Calculated properties

Calculations on trisilylamine adsorbed on bare β-Si3N4(0001) (coverage 0.67 per nm², reacted: split into Si3NH6 (on N and Si) and 3 × H (on Si), 3 Si-H bonds opened) with RPBE-D3//r2SCAN+rVV10 (remark: not checked against measurements; the surface is metastable, as it has a lower form; other products may be lower) yield an E_ads for reactive adsorption from the gas phase (negative if exothermic) of -7.36 eV. Calculations on the reaction NH3(g) + CH3* → NH2* + CH4(g) (exchange with a surface group; the molecule's H atom bonds to the surface group's C atom, and the rest of the molecule stays on the surface) at a surface Ga atom on otherwise clean GaN(10-10) slab with a single Si atom in the nearest like top site that has no bond to the site (H adsorbed on a neighbouring N atom, 1.32 nm² slab cell) with r2SCAN+rVV10 (remark: its electronic state is in doubt) yield a change in activation energy on including ZPE, with the adsorbed state as the initial state of -0.14 eV and a ZPE(TS) − ZPE(separated reactants) of 0.00 eV.